ScPt2Al (space group Fm-3m) | r2SCAN | density 11.98 g/cm³ | energy above competing phases 80 meV/atom | cohesive energy 5.93 eV/atom | states at Fermi level 0.42 per eV per atom
hexagonal BeKP (space group P63/mmc, no. 194) | the study of doping limits (r²SCAN, against HSE06's band edges) | p-type doping limit above the valence-band top -0.16 eV | n-type doping limit below the conduction-band bottom -0.32 eV
rhombohedral NbKSe2 (space group R3m, no. 160) | r²SCAN+rVV10 | shear modulus 42 GPa | Young's modulus 104 GPa
monoclinic AlBeY2BO7 (space group P21, no. 4) | r2SCAN | formation energy -3.42 eV/atom
orthorhombic GaCo2Lu2 (space group Immm, no. 71) | PBEsol | shear modulus 45 GPa | Young's modulus 121 GPa
hexagonal Zn2Pd6Si (space group P-62m, no. 189) | r2SCAN | shear modulus 32 GPa | Young's modulus 91 GPa
rhombohedral ScSbO3 (space group R-3, no. 148) | r2SCAN | magnetic moment 0.00 μB/atom
tetragonal GaNaTe2 (space group I4/mcm, no. 140) | HSE06 | calculated band gap 0.93 eV
orthorhombic InRa2Sb2F (space group P212121, no. 19) | r²SCAN+rVV10 | formation energy -1.71 eV/atom
triclinic Mg14Ge17N32 (space group P1, no. 1) | r2SCAN | formation energy -0.63 eV/atom
CdZn3O4 (space group P21), (100) surface | r²SCAN+rVV10 | semilocal ionisation energy 6.00 eV | semilocal electron affinity 5.24 eV
hexagonal Pb2Pt6Si (space group P-62m, no. 189) | r2SCAN | formation energy -0.23 eV/atom
BaLa5Te8 (space group I-4) | r²SCAN+rVV10 | elongation of the equilibrium shape 1.01 | flatness of the equilibrium shape 1 | mean surface energy of the equilibrium shape 0.65 J/m² | formation energy of a 5 nm particle -1.744 eV per atom | sphericity of the equilibrium shape 0.97
trigonal Hf2Lu4C4O (space group P-3m1, no. 164) | r2SCAN | calculated band gap 0.00 eV
tetragonal MgSr4SiTe2Se (space group P4/nmm, no. 129) | r²SCAN+rVV10 | shear modulus 27 GPa | Young's modulus 66 GPa
rhombohedral dysprosium tungstate (space group R-3c, no. 167) | r2SCAN | bulk modulus 49 GPa
B2O3 (space group P-4) | r²SCANh | calculated least direct gap 7.30 eV | density 1.82 g/cm³ | energy above competing phases 64 meV/atom [observed: B2O3 (amorphous): density 1812 kg/m³ (298 K)]
triclinic CsAs3O6 (space group P-1, no. 2) | HSE06 | calculated band gap 5.14 eV
cubic Cd3NaO4 (space group Pm-3m, no. 221), neutral O vacancy, O-rich | r2SCAN | formation energy 0.20 eV
tetragonal Be5Cu9AgSi5Te20 (space group I-4, no. 82) | r²SCAN+rVV10 | formation energy -0.19 eV/atom
tetragonal PdRuFe7V (space group P4mm, no. 99) | r2SCAN (remark: the magnetic order is undecided) | largest atomic moment 3.15 μB | magnetisation 0.00 T | size of the spin polarisation at Fermi level 0.00 % | lead of parallel spins over the best other order 0.0 meV per magnetic atom
monoclinic MoIn22ScSe30S6 (space group Cm, no. 8) | r²SCAN+rVV10 | formation energy -0.67 eV/atom
tetragonal Au2BaO2 (space group I41/amd, no. 141) | r²SCAN+rVV10 | bulk modulus 74 GPa
NaTi5O4 (space group P-3m1), compare: mixture | LDA against the same mixture relaxed again | energy in LDA above the mixture of its competing phases 69 meV per atom